Q: What does r2SCAN give for Si dangling bond back-bonded to two Si and one O near the interface of the HfO$_{2}$/SiO$_{2}$/Si(001) stack (0.6 Å into the Si from interface 1, the upper (001) face of Si against SiO2, total charge 0, reaction: Si-H + H′2 → Si-H′ + HH′) (remark: one path at one site in one model; the same calculation in HSE06 missed its lab check)?
A: The reaction energy is -0.48 eV.

Task: estimate the HSE06 result for near-interface regular Ga–O bond, a-Al$_{2}$O$_{3}$ on a-In$_{3}$GaZn$_{2}$O$_{8}$ (0.4 Å into the amorphous Al2O3 from interface 1, total charge 0, reaction: Ga-O + NH3 → Ga-NH2 + H-O) (remark: one path at one site in one model; the products have a lower arrangement; not checked against measurements).
Answer: reaction energy 1.56 eV

Task: estimate the RPBE result for a Si dangling bond (backed by two Si and one O) near the interface of Al2O3 on Si(001) (0.6 Å into the Si from interface 1, the upper (001) face of Si against Al2O3, total charge 0, reaction: Si-H → bare Si + H in a nearby bond) (remark: one path at one site in one model; the same calculation in HSE06 missed its lab check).
Answer: reaction energy 1.91 eV

Task: estimate the HISS result for a Ga dangling bond with two As and one O back-bond near the Al$_{2}$O$_{3}$/Ga-terminated GaAs(001) interface (0.8 Å into the GaAs from interface 1, the upper cation-terminated (001) face of GaAs against Al2O3, total charge 0, reaction: Ga-H + H′2 → Ga-H′ + HH′) (remark: one path at one site in one model; the start was held apart, and is no minimum; not checked against measurements).
Answer: reaction energy -1.03 eV